HSE06 on r2SCAN+rVV10 geometries run on unsupported (001) nanosheet comprising 6 cationic layers of t-Hf₀.₅Zr₀.₅O₂ (P42/nmc), orientation given in the axes of a 3.6 × 3.6 × 5.2 Å cell, Hf planes alternating with Zr planes, both faces clean (remark: not checked against measurements) finished: surface energy (mean of both faces) = 1.3 J/m^2, energy measured from that of the bulk P21/c monoclinic structure = 470.5 meV per cation, bulk energy of the parent phase with respect to monoclinic P21/c bulk = 124.3 meV per cation, size of the vacuum-level shift from one face to the other = 0.00 eV
PBEsol on r2SCAN+rVV10 geometries run on slab model of the monoclinic HfO₂ (010) surface (P21/c, free-standing, 6 cation layers), nothing adsorbed on either face (remark: not checked against measurements) finished: surface energy (mean of both faces) = 1.5 J/m^2, energy measured from that of the bulk P21/c monoclinic structure = 405.1 meV per cation, size of the vacuum-level shift from one face to the other = 0.00 eV
r2SCAN+rVV10 run on unsupported (001) nanosheet comprising 6 cationic layers of t-ZrO₂ (P42/nmc), indices based on a 3.6 × 3.6 × 5.2 Å unit cell, bare surfaces (remark: not checked against measurements) finished: surface energy (mean of both faces) = 1.6 J/m^2, energy measured from that of the bulk P21/c monoclinic structure = 504.2 meV per cation, bulk energy of the parent phase with respect to monoclinic P21/c bulk = 60.9 meV per cation, size of the vacuum-level shift from one face to the other = 0.00 eV